At the r²SCAN+D3(BJ) level, C10H8N6 [P21] (at 0.5 GPa) (remark: doubtful) shows a hole conductivity effective mass (directional harmonic mean) of 7.416 m_e.

According to HSE06, hexagonal SrHOCl [No. 186] (biaxially strained by +0.75% in the (11-20) plane) has a lattice strain perpendicular to the (11-20) planes of -0.557 %.

At the CHGNet 0.3.0 (machine-learned potential) level, Li2BaCd2Ge2 [R-3m] (+1% uniaxial strain along [1-100]) shows an elastic strain energy of 0.162 meV atom⁻¹ and an applied uniaxial stress (σ > 0 for tension) of 0.225 GPa.

According to HSE06, monoclinic La2Ba2O5 [No. 14] (biaxially strained by -0.75% in the (001) plane) has a calculated minimum vertical band gap of 5.380 eV.